First-principles data

crystal; space group; system; method; remark; result
Cd3ZnSSe3; P3m1; As substituting for Se (site 2 of 3), 1 in 12; LDA; doubtful: the moment doesn't fit the electron count, so bands are partly filled on this k-mesh; "net spin moment of the cell 0.553 μB; largest spin moment on one atom 0.260 μB"
NbNiSi2; P4/nmm; -; PBEsol; -; lowest optical phonon at the zone centre (negative if imaginary) 151.8 cm⁻¹